Simulation summary

Within DFT-PBEsol, Ge substituting for P in Al4PSb3 (Pmm2) (under +2% of biaxial strain in the (001) plane, 1 in 4) is found to have an a-axis lattice constant of 4.321 Å, a b of 8.661 Å, a c of 5.863 Å, an average distance from the dopant site to its 4 nearest neighbors of 2.503 Å and a relative change in volume per atom of 0.368 %. Within DFT-PBEsol, ZnMg₃F₈ (No. 12) is found to have an a-axis lattice constant of 9.297 Å, a b of 6.152 Å, a c of 4.653 Å and a conventional unit-cell parameter β of 90.15 deg. Sn substituting for Al (site 2 of 5) in NbTiAl10 (P312) (1 in 30) was studied in DFT-PBEsol, where its a-axis lattice constant equals 4.988 Å, its c equals 9.058 Å, its average distance from the dopant site to its 12 nearest neighbors equals 2.904 Å and its relative change in volume per atom equals 1.420 %. Substitutional Al on the In site in Ga₃InTe₂Se₂ (No. 156) (1-in-4 replacement) was studied in r2SCAN+D3(BJ), where its a-axis lattice constant equals 3.972 Å, its c equals 16.63 Å, its average distance from the dopant site to its 4 nearest neighbors equals 2.459 Å and its relative change in volume per atom equals -0.911 %.